clean Pt(111), surface Pt atom (bonded to 9 Pt, and to Si of the adsorbate; 0.2 Å above the adsorbate-free surface's top heavy atom) beside the adsorbed product of the step SiH2Cl2 → SiH2Cl* + Cl*, surface concentration Γ = 0.94 nm⁻² by RPBE ΔSCF on r2SCAN+rVV10 geometries (remark: its lab check passed, but had no case like this; the program warned about the relaxation's electronic state; the product may have lower forms) → core-level Pt 4f7/2 binding energy (from the Fermi level, calibrated to one measured line) 71.64 eV, core-level Pt 4f7/2 binding-energy shift (relative to the substrate's own line) 0.58 eV